According to r2SCAN+rVV10, a slab model of the orthorhombic Pca21 Hf0.5Zr0.5O2 (101) surface (free-standing, 8 cation layers) (polar axis c, Hf and Zr in alternate planes, with 1 × (NH2⁻ added on the positive face and H⁺ added on the negative face) per 37 Å² cell) (remark: not checked against measurements; sensitive to the arrangement of H; the k-mesh can miss a band edge) has an electron affinity (from the bulk band edge, polarization's positive face) of 2.02 eV and an electron affinity (from the bulk band edge, polarization's negative face) of 1.60 eV. At the r2SCAN+rVV10 level, TiBr4 adsorbed on β-Si3N4(0001) with 6.0 NH2 and 6.0 NH per nm² (coverage 0.67 per nm², intact) (remark: not checked against measurements) shows an adsorption energy (negative if bound) of -0.88 eV. According to r2SCAN-D4//ωB97X-D3(BJ), the gas-phase ion-pair formation e⁻ + (COF)2 → FCO⁺ + FCO⁻ (much stretched) + e⁻ (parent molecule: oxalyl fluoride) (remark: not checked against measurements) has a thermochemical threshold energy at 0 K of 10.85 eV. At the ωB97M-V//ωB97X-D3(BJ) level, electron-impact ion-pair formation from gas-phase CrF4 giving CrF3⁺ and F⁻ (remark: not checked against measurements) shows a thermochemical threshold energy at 0 K of 11.81 eV. According to DFT-LDA, r-TiO2 (rutile phase) ((101) film strained 25% of the way to the lattice of RhO2, space group P21/c, the ideal rutile cell's axes, single domain at 0 K and fixed strain) (remark: the same calculation in r2SCAN+rVV10 missed its lab check; functionals disagree over twofold along one direction; undoped rutile TiO2 comes out much too soft) has a lowest principal static permittivity of 171, a middle principal static permittivity of 188 and a highest principal static permittivity of 297. According to r2SCAN+rVV10, an N atom (in a molecule with no bond to the surface; bonded to H and 2 C; donating an H bond to O) of intact adsorbed imidazole on amorphous SiO2 with a surface Si-CH3 density of 4.1 nm⁻² (coverage 0.69 per nm²) (remark: one small patch, and a learned potential made the glass) has a bond length N-H of 1.01 Å, a shortest bond length N-C of 1.36 Å, a longest bond length N-C of 1.37 Å, a hydrogen-bond length from H to its acceptor (donated to O) of 2.10 Å and a height above the adsorbate-free surface's top heavy atom of -2.1 Å. At the a mean-field microkinetic model on r2SCAN+rVV10//rev-vdW-DF2 (worse than guessing on published processes) level, thermal ALD of Rh on Rh(211) from Rh(acac)(CO)2, then N2H4 (doses: 10 Pa for 2 s then 100 Pa for 10 s, with 5 s purges, acac: acetylacetonate) (remark: this model missed its lab check; every site acts as a step edge in the model; the precursor already loosens a ligand as it lands; the model has no sink for the precursor's carbon, so any that stays limits growth; no sign that the precursor is stable; the slab's lower magnetic state isn't used) shows a highest temperature of the ALD window (scanned from 50 to 400 °C) of 400 °C. According to LAK + Boltzmann transport with a constant relaxation time, D024 ZrPd3 [P6_3/mmc] (r2SCAN structure) (remark: the same calculation in r2SCAN missed its lab check on Hall coefficients for a constant mean free path; a component's sign depends on the scattering that is assumed) has an ordinary weak-field Hall coefficient at 295 K (negative if electron-like) (field along a) of 8.84 ×10⁻¹⁰ m³/C, an ordinary weak-field Hall coefficient at 295 K (negative if electron-like) (field along c) of 24.4 ×10⁻¹⁰ m³/C and an ordinary weak-field Hall coefficient at 295 K (negative if electron-like) (averaged over directions) of 14.0 ×10⁻¹⁰ m³/C. At the r2SCAN+rVV10 level, HF/fluorinated α-Al2O3(0001), θ(HF) = 2.9 nm⁻², bridging F before adsorption 15.3 nm⁻² (1.37 nm² cell) (remark: a rebuilt layer, which a real surface needn't reach; from a provisional projection) shows a mean ICOHP of the intact back bonds to F, O before the modification (lifted surface Al bonded to 2 F of the added atoms) of -5.36 eV and a mean ICOHP of the intact back bonds to F, O after the modification (lifted surface Al bonded to 2 F of the added atoms) of -5.20 eV. At the r2SCAN+rVV10 level, m-phase ZrO2 (P21/c) containing lanthanum at 6.25% and niobium at 6.25% of all cations (stress-free, one quasi-random Zr28La2Nb2O64 cell) shows a monoclinic angle of 98.7 degrees and a volume per cation site of 35.52 Å³. At the HSE06 on r2SCAN geometries level, slip by 1/6[11-2] on (111) in InSb [F-43m] (in the glide set, beside an intrinsic fault, as in twinning) (remark: not checked against measurements; the cell has little or no gap) shows a unstable stacking fault energy (relaxed only along the normal, relative to the perfect crystal) of 943 mJ/m² and a fault energy after the whole slip (relaxed only along the normal, relative to the perfect crystal) of 34.7 mJ/m². At the PBEsol ΔSCF on r2SCAN+rVV10 geometries level, an F atom (bonded to Mo, and to Mo of the surface; F-Mo 1.96 Å, F-surface Mo 2.23 Å; one of 2 alike) of intact adsorbed MoF6 on bare Mo(110) (coverage 0.89 per nm²) (remark: its lab check passed, but had no case like this; at best metastable, as a reacted form is lower) shows a core-level F 1s binding energy (from the Fermi level, calibrated to one measured line) of 685.03 eV. At the r2SCAN+rVV10 level, an unsupported (111) nanosheet of 5 cation layers taken from the cubic P-43m polymorph of ZrO2 (with 2 × (O replaced by NH) on each face per 45 Å² cell) (remark: not checked against measurements) shows an energy of the crystal that it was cut from relative to the bulk monoclinic (P21/c) phase of 88.4 meV per cation. At the scalar-relativistic MP2 level, an isolated neutral He–Rh atom pair (lowest electronic state found, spin-unrestricted) (remark: unlike r2SCAN's) shows a net number of unpaired spins (2 Å apart) of 1 and a net number of unpaired spins (2.8 Å apart) of 1. At the DFT (r2SCAN) level, the (21-31)-twin boundary in A3-structured Os (remark: this method missed its lab check) shows a grain boundary energy of 2.339 J/m² and an excess volume per area of 0.32 Å. According to scalar-relativistic LDA, an isolated neutral Kr–Rh atom pair (lowest electronic state found, relative to the separate atoms) (remark: not checked against measurements) has an interaction energy (1.3 Å apart) of 45.37 eV, an interaction energy (1.4 Å apart) of 28.63 eV, an interaction energy (1.5 Å apart) of 17.86 eV, an interaction energy (1.6 Å apart) of 10.91 eV, an interaction energy (1.8 Å apart) of 3.495 eV and an interaction energy (2 Å apart) of 0.391 eV. At the DFT (r2SCAN) level, Sb on the Ta site (Sb_Ta) in θ-TaN [P-6m2] (remark: not checked against measurements) shows a lowest principal value of the elastic dipole (positive if it expands the crystal) of 7.0 eV, a middle principal value of the elastic dipole (positive if it expands the crystal) of 7.0 eV and a highest principal value of the elastic dipole (positive if it expands the crystal) of 18.7 eV. According to DFT (r2SCAN), an N vacancy near the heterointerface of Al0.5Ga0.5N grown pseudomorphically on GaN(0001) (6.2 Å into the GaN from interface 2, the N face, (000-1), of GaN against Al0.5Ga0.5N, at a site bonded to 4 Ga) (remark: one site in one model; one charge is only metastable; the same calculation in HSE06 missed its lab check) has a transition level above valence band of GaN (+3/+2) of -0.09 eV, a transition level above valence band of GaN (+3/+1) of -0.11 eV, a transition level above valence band of GaN (+2/+1) of -0.12 eV, a transition level above valence band of GaN (+1/0) of 2.45 eV and a transition level above valence band of GaN (0/-1) of 2.60 eV. At the DFT (r2SCAN) level, Co at the (20-21)[1-210] symmetric tilt boundary in hexagonal close-packed Ru (substituting for Ru, 1.39 solute atoms per nm²) (remark: the functionals differ on the solute's moment) shows a magnetic moment of the Co solute of 1.48 μB. According to transition-state theory on rev-vdW-DF2//r2SCAN+rVV10 (no better than guessing on published processes), the initial uptake of tricarbonyl(trimethylenemethane)ruthenium after the inhibitor butanethiol (100 Pa; a full layer wherever it stays) on clean TiN(100) vs. amorphous Si3N4 (4.3 NH2/nm², 4.3 NH/nm²) (precursor at 10 Pa) (remark: this method missed its lab check on sticking probabilities; first steps on ideal surfaces, not a film's selectivity; one patch of a glass that a learned potential made; the limits are for a further step that takes 1 s or no time; the slab has a lower form; this approach missed its lab check on selectivity; uptake on TiN(100) may be too low) has a lower limit of log10 of the uptake rate on TiN(100) over that on Si3N4 (150 °C) of -57.2, a lower limit of log10 of the uptake rate on TiN(100) over that on Si3N4 (250 °C) of -46.6, a lower limit of log10 of the uptake rate on TiN(100) over that on Si3N4 (350 °C) of -39.4, a upper limit of log10 of the uptake rate on TiN(100) over that on Si3N4 (150 °C) of -52.0, a upper limit of log10 of the uptake rate on TiN(100) over that on Si3N4 (250 °C) of -41.1 and a upper limit of log10 of the uptake rate on TiN(100) over that on Si3N4 (350 °C) of -34.8. At the hybrid DFT (HSE06) level, an O vacancy near the interface of amorphous ZrO2 on amorphous Al2O3 (5.2 Å into the amorphous Al2O3 from interface 2, at a site bonded to 3 Al) (remark: one site in one model; a metastable level; a lower structure may be missing; this method missed its lab check) shows a transition level above valence band of amorphous ZrO2 (+2/+1) of 4.09 eV, a transition level below conduction band of amorphous ZrO2 (+2/+1) of 0.97 eV, a transition level above valence band of amorphous Al2O3 (+2/+1) of 3.87 eV and a transition level below conduction band of amorphous Al2O3 (+2/+1) of 1.57 eV. At the transition-state theory on optB88-vdW//r2SCAN+rVV10 level, the reaction Hf(NMe2)4 → Hf(NMe2)3* + NMe2* (Hf(NMe2)4 = tetrakis(dimethylamido)hafnium) at a full inhibitor layer of 3-hexyne (bound by hexyne → C6H9* + ½ H2; 3.0 per nm²), less one molecule per cell, on clean (111) surface of platinum (1.67 nm² cell, gas at 10 Pa) (remark: not checked against measurements; an unconfirmed saddle; with estimated vibrations) shows a log10 of the rate constant of the reaction from the adsorbed state in s⁻¹ (250 °C) of -9.4. According to r2SCAN+rVV10, wurtzite Al0.67Sc0.33N with compensating vacancies on 2.08% of the cation sites and compensating vacancies on 2.08% of the N sites (stress-free, one quasi-random Al31Sc16N47 cell, single domain) has a piezoelectric constant e33 of 2.62 C/m², a piezoelectric constant e31 of -0.67 C/m², a piezoelectric constant e15 of -0.21 C/m² and a piezoelectric constant e31,f of a clamped film of -2.47 C/m². According to TASK on r2SCAN geometries, magnesium-doped InAs (F-43m) with a dopant concentration of 6.6×10²⁰ atoms/cm³ (3.7% of the indium replaced) (periodic array of neutral dopants, at the undoped r2SCAN+rVV10 lattice, no spin-orbit coupling) (remark: the same calculation in HSE06 missed its lab check) has a rise of the absorption edge of 0.479 eV, an optical effective mass of the holes of 0.485 m_e and a unscreened plasma energy of 1.37 eV. At the a collision-limit estimate on r2SCAN-D4//PBE0-D3(BJ) level, the gas-phase reaction AlCl2(OtBu) → AlCl(OtBu) + Cl (remark: not checked against measurements) shows a log10 of an upper bound on the high-pressure rate constant in s⁻¹ (200 °C) of -36.0, a log10 of an upper bound on the high-pressure rate constant in s⁻¹ (300 °C) of -26.8 and a log10 of an upper bound on the high-pressure rate constant in s⁻¹ (400 °C) of -20.3. At the transition-state theory on RPBE//r2SCAN+rVV10 level, the reaction SiHCl3(g) → SiHCl2* + Cl* (dissociative adsorption; SiHCl2 goes to the Ge atom and Cl to the Si atom) at the two atoms of one dimer (bare Si and bare Ge) on Si(001)-(2×1) with all other surface sites capped by H (2.36 nm² cell) (remark: r2SCAN+rVV10 missed its lab check on barriers) shows a log10 of the rate of crossing the barrier in s⁻¹ (from the gas at 1 Torr, per free site, 400 °C) of -3.4, a log10 of the rate of crossing the barrier in s⁻¹ (from the gas at 1 Torr, per free site, 600 °C) of -2.3, a log10 of the rate of crossing the barrier in s⁻¹ (from the gas at 1 Torr, per free site, 800 °C) of -1.6 and a log10 of the rate of crossing the barrier in s⁻¹ (from the gas at 1 Torr, per free site, 1000 °C) of -1.1. According to r2SCAN + a Boltzmann size-effect model, L12 NbZn3 ((111) top surface, current along [10-1], single crystal with fully diffuse surfaces) (remark: not checked against measurements; its bulk resistivity comes from a calculation that missed its lab check) has a square-wire resistivity at 295 K (5 nm wide) of 33.5 μΩ cm, a square-wire resistivity at 295 K (10 nm wide) of 23.4 μΩ cm and a square-wire resistivity at 295 K (20 nm wide) of 17.7 μΩ cm. At the r2SCAN+rVV10 level, layered hexagonal (held flat) GaN with Zn on 8.33% of the cation sites and Nb on 4.17% of the cation sites (stress-free, one quasi-random Ga42Zn4Nb2N48 cell) shows a volume per cation site of 22.51 Å³ and a c/a ratio of 1.426. According to harmonic transition-state theory on rev-vdW-DF2, the TaI* + H* → Ta* + HI* step on the Si-terminated (10-12) facet of TaSi2 (remark: this method missed its lab check on barriers) has a log10 of the forward rate constant in s⁻¹ (200 °C, per site at unit coverages) of -15.2, a log10 of the forward rate constant in s⁻¹ (300 °C, per site at unit coverages) of -10.2, a log10 of the forward rate constant in s⁻¹ (400 °C, per site at unit coverages) of -6.7 and a log10 of the backward rate constant in s⁻¹ (300 °C, per site at unit coverages) of 12.0. At the ωB97M-V/C-PCM//B3LYP-D4 level, the aqueous HF + H3PO4 etch step that breaks the Si-O bond of the SiO2 model cluster Si(OH)3-OSiH3 (3 further explicit waters, etchant at 1 mol/L, its parts already together, associative path) (remark: this method missed its lab check) shows a Gibbs energy barrier at 25 °C (largest rise from the reactants or any minimum reached first) of 58.6 kJ/mol and a log10 of the Eyring rate per bond in s⁻¹ (25 °C, 1 mol/L of preassociated etchant) of 2.5. According to PBE0-D3(BJ), gaseous GaMe2(StBu) has a Ga-C distance (centre to ligand) of 1.959 Å, a Ga-S distance (centre to ligand) of 2.196 Å, an intrinsic atomic orbital charge on the central Ga of 0.76 e and a Bader charge on the central Ga of 1.28 e. At the DLPNO-CCSD(T)/CBS//B3LYP-D4 plus ωB97M-V/SMD solvation level, the reaction SiF2(SiH3)2 + H3PO4 → SiF2(SiH3)(OP(O)(OH)2) + SiH4 in aqueous solution (undissociated molecules at 1 mol/L in pure water, no explicit solvent) (remark: checked against only a few measurements) shows a Gibbs energy of reaction at 25 °C of -115.2 kJ/mol.